Calculated properties

1. MnO [P63/mmc]: r2SCAN+U E_form -1.95 eV/atom [expt.: MnO (cubic, Fm-3m): formation enthalpy = -2 eV/atom (298 K)]
2. TlYbZnCl7 [P-1]: DFT (r2SCAN) E_form -1.63 eV/atom
3. MoMn3AlAs4 [Cm]: r2SCAN+rVV10 E_form -0.38 eV/atom
4. Co3Ni7 [C2/m]: DFT (r2SCAN) E_form 0.00 eV/atom
5. Sr3Y2Si3 [Pnma]: DFT (r2SCAN) E_form -0.46 eV/atom
6. La3NiO4 [Cmmm]: DFT (r2SCAN) E_form -2.90 eV/atom
7. MgMn2NiAs2 [P-4m2]: DFT (r2SCAN) E_form -0.32 eV/atom
8. InHfSbS5 [P21/m]: r2SCAN+rVV10 E_form -0.97 eV/atom